Simulation summary

formula; symmetry; case; method; remark; result; measured
WO3; Pm-3m; -; revPBE+SOC; -; calculated smallest valence-to-conduction band gap at the same k-point 1.308 eV; WO3 (P21/c): smallest direct gap = 3.5 eV (direct optical gap, photoelectrochemical)
PbH2; P41212; -; DFT (r2SCAN); -; average electron effective mass 0.42 mₑ; -
Co6FeNi7; P4/mmm; -; DFT-PBE; -; volume per atom 11 Å³/atom; -
ordered Ga0.625Al0.375Se; P3m1; applied [1-100]–[0001] shear of +1.12%; HSE06@PBE; -; calculated smallest valence-to-conduction band gap at the same k-point 1.954 eV; -
TaNb3S8; P2/m; -; SevenNet-0 (machine-learned potential); -; E_f -0.8 eV atom⁻¹; -
InYN2; R-3m; -; DFT-PBEsol; -; average electron effective mass 0.18 mₑ; -
AlCoMnTa; F-43m; -; PW91; -; volume per atom 13 Å³/atom; -
ordered InSe0.75S0.25; P3m1; -; SevenNet-0+D3(BJ) (machine-learned potential); -; wavenumber of the lowest-lying optical phonon at the Brillouin zone centre (negative if imaginary) 18.10 1/cm; -
Zr3Si3N8; R-3m; -; DFT-PBE; doubtful; E_f -0.9 eV atom⁻¹; -
AlWN; P4/nmm; -; PET-OMAD-S (machine-learned potential); without LO-TO splitting; maximum zone-center phonon frequency (no LO-TO splitting) 694 1/cm; -
AlZnPdY; F-43m; cell parameters taken from ScPdZnAl; MACE-MPA-0 (machine-learned potential); without LO-TO splitting; maximum zone-center phonon frequency (no LO-TO splitting) 268 1/cm; -
AlTaZrC; P-3m1; -; DFT (LDA); -; near-Fermi-level density of states (DOS, window half-width ≈ 0.4 eV) 0.355 states/eV per atom; -
langasite-type Ba3Ga3Si2NbO14; -; -; LAK; doubtful: it includes the strain energy of another functional's geometry; E_f -2.9 eV atom⁻¹; -
Al2Ga2NAs3; Cm; -; DFT-PBE; -; "ρ 4.451 g/cm^3; average distance from each atom to its closest neighbor 2.213 Å; a 12.68 Å; b lattice parameter 3.872 Å; unit-cell parameter c 6.685 Å; lattice angle β of the conventional cell 100.7 °"; -
Sc2BiAlO6; R3; +4.5% shear strain between [11-20] and [0001]; DFT-PBE; -; average electron effective mass 0.90 mₑ; -
Cd13Fe; C2/m; -; DFT-PBEsol; -; volume per atom 20 Å³/atom; -